Q: What does r2SCAN+rVV10 give for Cs2K8U5O20 (space group C2/m)?
A: The min. optical phonon freq. is 30 cm⁻¹, the highest Γ-point phonon frequency including LO–TO splitting is 779 cm⁻¹ and the K vibrational wavenumber (in phase with its own images) is 124 cm⁻¹.

Q: What does r2SCAN+rVV10 give for Na2Zr3H4O5 (space group R3m)?
A: The min. optical phonon freq. is -13 cm⁻¹ and the highest Γ-point phonon frequency including LO–TO splitting is 1480 cm⁻¹.

Q: What does r2SCAN+rVV10 give for SrSeO3 (space group P2_1/m, No. 11)?
A: The min. optical phonon freq. is 79 cm⁻¹, the highest Γ-point phonon frequency including LO–TO splitting is 827 cm⁻¹, the total hyperbolic bandwidth is 369 cm⁻¹ and the frequency of the softest polar mode is 79 cm⁻¹.

Q: What does r2SCAN+rVV10 give for AuScGeTe3 (space group R3m, No. 160)?
A: The min. optical phonon freq. is -26 cm⁻¹ and the highest Γ-point phonon frequency including LO–TO splitting is 251 cm⁻¹.

Q: What does r2SCAN+rVV10 give for Ra2SrCl6 (space group P-6, No. 174)?
A: The min. optical phonon freq. is -29 cm⁻¹ and the maximum vibrational wavenumber is 232 cm⁻¹.

Task: estimate the r2SCAN+rVV10 result for ZrBr2 (space group C2/m).
Answer: min. optical phonon freq. 90 cm⁻¹ and highest Γ-point phonon frequency including LO–TO splitting 268 cm⁻¹

Task: estimate the r2SCAN+D4 result for WOCl4 (space group I4).
Answer: min. optical phonon freq. 76 cm⁻¹, highest Γ-point phonon frequency including LO–TO splitting 921 cm⁻¹, total hyperbolic bandwidth 158 cm⁻¹ and frequency of the softest polar mode 143 cm⁻¹

Task: estimate the r2SCAN+rVV10 result for PbI2 (space group P4_2/nmc, No. 137).
Answer: min. optical phonon freq. -23 cm⁻¹ and maximum vibrational wavenumber 118 cm⁻¹

Task: estimate the r2SCAN+rVV10 result for ScPS4 (space group P-1).
Answer: min. optical phonon freq. 98 cm⁻¹ and highest Γ-point phonon frequency including LO–TO splitting 628 cm⁻¹

Q: What does r2SCAN+rVV10 give for ZrCl3 (space group C2/m, No. 12)?
A: The min. optical phonon freq. is 78 cm⁻¹ and the highest Γ-point phonon frequency including LO–TO splitting is 366 cm⁻¹.

Q: What does r2SCAN+rVV10 give for TlBiTi2O6 (space group P4/mmm, No. 123)?
A: The min. optical phonon freq. is -26 cm⁻¹ and the highest Γ-point phonon frequency including LO–TO splitting is 996 cm⁻¹.

Task: estimate the r2SCAN+rVV10 result for Sn(SCN)2 (space group P-1, No. 2).
Answer: min. optical phonon freq. 41 cm⁻¹, highest Γ-point phonon frequency including LO–TO splitting 2182 cm⁻¹, total hyperbolic bandwidth 257 cm⁻¹ and frequency of the softest polar mode 56 cm⁻¹

Q: What does r2SCAN+rVV10 give for BiSeI (space group Pnma, No. 62)?
A: The min. optical phonon freq. is 23 cm⁻¹ and the highest Γ-point phonon frequency including LO–TO splitting is 194 cm⁻¹.

Task: estimate the r2SCAN+rVV10 result for ThOSe (space group P4/nmm, No. 129).
Answer: min. optical phonon freq. 91 cm⁻¹, highest Γ-point phonon frequency including LO–TO splitting 565 cm⁻¹ and total hyperbolic bandwidth 286 cm⁻¹

Task: estimate the r2SCAN+rVV10 result for TlAl2AsSe6 (space group P1, No. 1).
Answer: min. optical phonon freq. 24 cm⁻¹, highest Γ-point phonon frequency including LO–TO splitting 411 cm⁻¹ and Tl vibrational wavenumber (in phase with its own images) 31 cm⁻¹

Q: What does r2SCAN+rVV10 give for AuAlGeTe3 (space group R3m, No. 160)?
A: The min. optical phonon freq. is -25 cm⁻¹ and the highest Γ-point phonon frequency including LO–TO splitting is 379 cm⁻¹.